Task: estimate the DFT (r2SCAN) result for AlAuCuGa (F-43m) (constrained to the NiCuGaAl lattice).
Answer: average DOS within approximately ±0.2 eV of the Fermi level 0.270 states/eV per atom and mean carrier speed at the Fermi energy 7.870 10⁵ m/s

Q: What does hybrid DFT (HSE06) give for CsCu2RbSSe (Amm2)?
A: The mean atomic volume is 34.5 Å³/atom.

Q: What does MEAM (force field) give for MoPd7 (I4/mmm)?
A: The incompressibility is 208 GPa.

Q: What does DFT-PBEsol give for MnNScSn (P-6m2)?
A: The mean atomic volume is 14.7 Å³/atom.

Task: estimate the PET-OMAD-S (machine-learned potential) result for As2In5NP2 (R3m).
Answer: frequency of the lowest Γ-point optical mode (negative values denote imaginary frequencies) 30.83 cm^-1

Task: estimate the SevenNet-0 (machine-learned potential) result for NbIr2Co (P4/mmm).
Answer: frequency of the lowest Γ-point optical mode (negative values denote imaginary frequencies) 86.99 cm^-1

Q: What does MACE-MPA-0 (machine-learned potential) give for C2RuU2 (I4/mmm)?
A: The elastic stiffness constant C44 is 1.77 GPa, the Poisson's ratio (Hill) is 0.433, the polycrystalline longitudinal sound velocity is 4.032 km/s, the polycrystalline transverse sound velocity is 1.385 km/s and the θ_D from the mean sound velocity is 191.4 K.

Q: What does hybrid DFT (HSE06) give for delafossite CuO2Y (R-3m)?
A: The electron effective mass is 0.67 m_e.

Task: estimate the DFT (r2SCAN) result for PtRuSc2 (Fm-3m).
Answer: mean atomic volume 16.9 Å³/atom

Task: estimate the DFT (r2SCAN) result for MgTe2Ti (P6_3/mmc).
Answer: ρ_calc 5.681 g/cm³, average nearest-neighbor distance 2.873 Å, cell length a 3.978 Å, unit cell dimension c 13.96 Å and mean distance d_avg of the 6 nearest atoms from the Ti site 2.862 Å

Task: estimate the DFT-PBEsol result for FeHf2Ir3 (Cmmm) ([001] axis strained uniaxially by +1.5%).
Answer: cell length a 3.993 Å, length of lattice vector b 12.22 Å, unit cell dimension c 3.782 Å, ρ_calc 17.81 g/cm³, average nearest-neighbor distance 2.703 Å and shortest Ir–neighbor distance in the first coordination shell 2.667 Å

Task: estimate the PET-MAD-S 1.6 (machine-learned potential) result for Cs2I6Se (Fm-3m).
Answer: incompressibility 10 GPa

Task: estimate the hybrid DFT (HSE06) result for MoPt3 (Pm-3m) (-1.5% biaxial strain in the (001) plane).
Answer: calculated E_g 0.00 eV

Q: What does HSE06+D3 give for ordered GaTe0.5S0.5 (P-3m1) ([1-100] axis strained uniaxially by +1.6%)?
A: The calculated E_g^dir is 0.647 eV, the strain-induced change in total energy is 1.615 meV/atom and the axial stress under uniaxial loading (tensile positive) is 1.355 GPa.

Task: estimate the hybrid DFT (HSE06) result for Au5MgSn (P4/mmm).
Answer: calculated E_g 0.00 eV

Task: estimate the r²SCAN+D3(BJ) result for C6N6O3 (P21) (+2.25% biaxial strain in the (001) plane) (remark: doubtful: the cell may not be fully relaxed).
Answer: electron effective mass 2.75 m_e